{"formula": "(111) face of β-PbF₂", "case": "top Pb atom (originally bonded to 7 F) carrying 2 Cl (the surface has 2 F fewer), surface unit cell of 1.35 nm²", "xc": "r2SCAN+rVV10", "Bader charge of the Pb atom [e]": 1.52, "total Bader charge of the ligands [e]": -1.48, "outward displacement of the Pb atom [Å]": -0.15, "length of the Pb atom's shortest bond to the surface [Å]": 2.38, "number of the Pb atom's remaining bonds to the surface": 5}